Computed values

LiCaPb in P-6m2, (10-13) surface | DFT (r2SCAN) | E_surf: 0.70 J m-2
Tm3Ru2Ge3 in Cmcm, #63 | DFT (r2SCAN) | G: 65 GPa | modulus of elasticity in tension: 165 GPa
Ca3Ti2O7 in Cmc21 | hybrid DFT (HSE06) | κ_ph at 300 K along the most thermally conductive direction, from the BTE at the HSE06 level: 3.59 W m⁻¹ K⁻¹
Sr2NiSi in P2_1/m, #11 | r²SCAN, for the best-conducting or the mean polarisation (remark: above a zero of ε1 at 0.20 eV that is too damped to count) | E_pl of the lowest plasmon mode (best-conducting or average polarization): 10.99 eV